Calculated properties

BeTe in F-43m, Sb on Te's site / the study of a defect (r2SCAN, against HSE06's band edges, with one trapped carrier's self-interaction removed) / defect's formation energy in mid-gap, under the growth that favours it: 0.43 eV
clinopyroxene CaZnGe2O6 in C2/c / r2SCAN, Reuss's bound at 300 K / Reuss bulk modulus at 300 K by r2SCAN: 98.1 GPa
In₂TeS₂ in Cc / r2SCAN+rVV10 / bulk modulus: 27 GPa
CaY₂O₄ in Pnma / r2SCAN, of the electrons alone, at long wavelengths / birefringence: 0.046 / refractive index: 1.980
Cu₃SbTe₄ in I4̄2m, (112)-oriented surface / DFT (r2SCAN) / surface energy: 0.29 J/m²
Er₄Pb₂C in I4/mmm / DFT (r2SCAN) / elongation of the equilibrium shape: 1 / flatness of the equilibrium shape: 1.791 / share of the equilibrium shape on its main form of face: 49 % / mean surface energy of the equilibrium shape: 0.95 J/m² / formation energy of a 5 nm particle: -0.547 eV per atom / sphericity of the equilibrium shape: 0.83
PbZrF₆ in Cmme / G0W0 with spin-orbit coupling / theoretical band gap: 7.62 eV
GdMnAl₄ in Cmcm / DFT (r2SCAN) / density: 4.87 g/cm³ / energy above competing phases: 91 meV/atom / cohesive energy: 3.93 eV/atom / states at Fermi level: 0.43 per eV per atom
MgBeSn2P4 in I-4, (103) surface / r2SCAN+rVV10 (remark: may be polar) / surface energy: 1.04 J/m²
Sc₉Ga₃O₂ in P3̄m1 / DFT (r2SCAN) / largest atomic moment: 0.26 μB / magnetisation: 0.17 T / size of the spin polarisation at Fermi level: 14 % / lead of parallel spins over the best other order: 4 meV per magnetic atom
CoNi3Si4 in Pm / DFT (PBEsol) / bulk modulus: 194 GPa
La₂MoO₆ in I4̄2m, (101)-oriented surface / DFT (r2SCAN) / surface energy: 0.65 J/m²